Within HISS, the (010) surface of LaTeO4F (space group C2/m) (7.6 Å film) (remark: doubtful: it includes the strain energy of another functional's geometry) is found to have a surface energy of 0.36 J/m².
Within r2SCAN+D4, the Ag₂GaS₃(010) surface (space group Cc, monoclinic) (17.9 Å thin film) is found to have a surface energy of 0.61 J/m².
Within HISS, the Ti₃RhPt₂(110) surface (space group P4/mmm, tetragonal) (8.0 Å thin film) (remark: doubtful: it includes the strain energy of another functional's geometry) is found to have a surface energy of 2.23 J/m².
the NiAs-type ScTe(11-20) surface (10.1 Å thin film) was studied in r2SCAN, where its surface energy equals 0.76 J/m².